Calculated properties

In3AlN4 [R3m], +0.8% biaxial strain in the (0001) plane / GGA-PBE / length of lattice vector a 3.480 angstrom / c 33.98 angstrom / calculated density 5.974 g/cm^3 / mean nearest-neighbour (NN) spacing 2.078 angstrom / d_min(Al–first shell) 1.877 angstrom / longest Al–X distance (X = first-shell neighbor) 2.076 angstrom
Cs₂TlNiF₆ (cesium thallium nickel fluoride) [Fm-3m, cubic], at a pressure of 10 GPa / LDA / length of lattice vector a 8.368 angstrom / calculated density 7.286 g/cm^3 / mean nearest-neighbour (NN) spacing 2.133 angstrom / d_min(Ni–first shell) 1.869 angstrom / longest Ni–X distance (X = first-shell neighbor) 1.869 angstrom / (V − V0)/V0 -11.21 %
Ta₅Pt₃Si₈ (tantalum platinum silicide) [Pm, monoclinic], +1.5% isotropic strain within the (001) plane / r²SCAN / length of lattice vector a 6.699 angstrom / unit-cell parameter b 3.587 angstrom / c 10.22 angstrom / calculated density 11.63 g/cm^3 / mean nearest-neighbour (NN) spacing 2.480 angstrom / d_min(Si–first shell) 2.343 angstrom
Lu4Sb2O [I4/mmm] / GGA-PBE / length of lattice vector a 4.364 angstrom / c 16.88 angstrom / calculated density 9.908 g/cm^3 / mean nearest-neighbour (NN) spacing 2.678 angstrom
TaCu intermetallic [C2/m, monoclinic] / GGA-PBE / length of lattice vector a 12.56 angstrom / unit-cell parameter b 4.203 angstrom / c 6.717 angstrom / calculated density 13.06 g/cm^3 / mean nearest-neighbour (NN) spacing 2.515 angstrom / angle between the a and c axes of the conventional cell 118.7 °
PtWSe4 [P2/m] / rev-vdW-DF2 / length of lattice vector a 5.554 angstrom / unit-cell parameter b 3.547 angstrom / c 6.572 angstrom / calculated density 8.915 g/cm^3 / mean nearest-neighbour (NN) spacing 2.542 angstrom / angle between the a and c axes of the conventional cell 91.80 °
Li₂PbGeS₄ [I-4, tetragonal] / GGA-PBEsol / length of lattice vector a 5.758 angstrom / c 11.46 angstrom / calculated density 3.689 g/cm^3 / mean nearest-neighbour (NN) spacing 2.371 angstrom / d_min(Li–first shell) 2.432 angstrom / longest Li–X distance (X = first-shell neighbor) 2.555 angstrom [experimental value: Li2PbGeS4 (tetragonal, I-42m): density = 4.244 g/cm³ (173 K, calculated from X-ray cell)]
WPtTe₄ (tungsten platinum telluride) [P-6m2, hexagonal], at a pressure of 4 GPa / rev-vdW-DF2 / length of lattice vector a 3.557 angstrom / c 13.01 angstrom / calculated density 10.36 g/cm^3 / mean nearest-neighbour (NN) spacing 2.716 angstrom / ⟨dNN⟩ (Pt site, 6-fold coordination) 2.703 angstrom
LuScAl₂O₆ (lutetium scandium aluminum oxide) [P2₁/c, monoclinic] / GGA-PBE / length of lattice vector a 8.367 angstrom / unit-cell parameter b 5.196 angstrom / c 5.223 angstrom / calculated density 5.418 g/cm^3 / mean nearest-neighbour (NN) spacing 1.858 angstrom / angle between the a and c axes of the conventional cell 93.25 °
KTiOSe [Pmm2, orthorhombic] / GGA-PBEsol / length of lattice vector a 3.486 angstrom / unit-cell parameter b 4.247 angstrom / c 6.232 angstrom / calculated density 3.275 g/cm^3 / mean nearest-neighbour (NN) spacing 2.235 angstrom / d_min(O–first shell) 1.914 angstrom
CdMnS₂ (cadmium manganese sulfide) [Cm, monoclinic] / GGA-PBE / length of lattice vector a 6.968 angstrom / unit-cell parameter b 4.075 angstrom / c 7.039 angstrom / calculated density 4.075 g/cm^3 / mean nearest-neighbour (NN) spacing 2.437 angstrom / angle between the a and c axes of the conventional cell 109.3 °
AgCuTa₂O₆ (silver copper tantalum oxide) [R32, rhombohedral], -1% strain applied along the [0001] axis / GGA-PBEsol / length of lattice vector a 5.333 angstrom / c 13.92 angstrom / calculated density 9.146 g/cm^3 / mean nearest-neighbour (NN) spacing 2.025 angstrom / d_min(Ag–first shell) 2.262 angstrom / longest Ag–X distance (X = first-shell neighbor) 2.262 angstrom
SiPI [Ima2, orthorhombic] / PBE+D3(BJ) / length of lattice vector a 5.897 angstrom / unit-cell parameter b 5.017 angstrom / c 11.71 angstrom / calculated density 3.566 g/cm^3 / mean nearest-neighbour (NN) spacing 2.339 angstrom
VSnSe₄ (vanadium tin selenide) [P2/m, monoclinic] / PBE+D3(BJ) / length of lattice vector a 5.707 angstrom / unit-cell parameter b 3.531 angstrom / c 6.668 angstrom / calculated density 6.005 g/cm^3 / mean nearest-neighbour (NN) spacing 2.540 angstrom / angle between the a and c axes of the conventional cell 92.26 °
rutile SnO2 [P42/mnm], +0.8% uniaxial strain along [001] / GGA-PBEsol / length of lattice vector a 4.748 angstrom / c 3.232 angstrom / calculated density 6.871 g/cm^3 / mean nearest-neighbour (NN) spacing 2.058 angstrom / d_min(O–first shell) 2.058 angstrom / longest O–X distance (X = first-shell neighbor) 2.073 angstrom [experimental value: unstrained SnO2 (tetragonal, P42/mnm): a = 4.737, c = 3.186 Å, density = 6.85 g/cm³ (298 K)]
BaFeGe [Pnma] / GGA-PBE / length of lattice vector a 6.105 angstrom / unit-cell parameter b 4.262 angstrom / c 12.32 angstrom